Simulation summary

r2SCAN molecular dynamics run on aminated monoclinic HfO2(001), with 3.8 bridging NH2 and 3.8 bridging OH per nm², then modified (added HF: 5.7 per nm²), recoil ejection of F from the surface, kick along the outward normal to the F atom, which has 1 F-Hf bond to the surface and lies 2.32 Å below the highest atom, 1.06 nm² cell at 0 K, one trajectory after a recoil of 8.616 eV (remark: the fragment may still share charge with the slab where its flight was stopped) finished: strongest attractive force pulling the fluorine atom back towards the surface = 2.48 eV/Å, F rise at F_max = 0.54 Å, exit angle relative to the surface normal as the fluorine breaks free = 3 °, E∥ of F as it clears the surface = 0.01 eV, slab kinetic energy as the F atom clears the surface = 0.55 eV, maximum substrate atom displacement at the moment of F escape = 0.80 Å
r2SCAN molecular dynamics run on fluorinated rutile SnO2(110), with 4.7 terminal F and 4.7 bridging F per nm², recoil ejection of F from the surface, kick along the outward normal to the F atom, which has 1 F-Sn bond to the surface and is outermost, 1.29 nm² cell at 0 K, one trajectory after a recoil of 4.687 eV finished: strongest attractive force pulling the fluorine atom back towards the surface = 3.72 eV/Å, F rise at F_max = 0.53 Å, exit angle relative to the surface normal as the fluorine breaks free = 0 °, E∥ of F as it clears the surface = 0.00 eV, slab kinetic energy as the F atom clears the surface = 0.14 eV, maximum substrate atom displacement at the moment of F escape = 0.28 Å